Calculated properties

bare NiSi(010), in the setting Pnma, whose b is the shortest axis, surface Si atom (bonded to 4 Ni and Si, and to O of the adsorbate; 0.1 Å above the adsorbate-free surface's top heavy atom; one of 2 alike) beside reacted acetic acid (split into C2H3O (on Ni and Si) and OH (on Si)), coverage 0.89 per nm²
functional: r2SCAN+rVV10
remark: the thin slab distorts; the surface is metastable, as it has a lower form; other products may be lower
Si-Ni bond length (min): 2.27 Å
longest Si-Ni bond distance: 2.41 Å
Si–Si bond length: 2.57 Å
silicon–oxygen bond distance to the adsorbate: 1.65 Å